* RuRh3Sn8 (P422, tetragonal): DFT-PBEsol (remark: doubtful) energy of mixing from RuSn2 and RhSn2 in the I4/mcm structure -3.476 meV/atom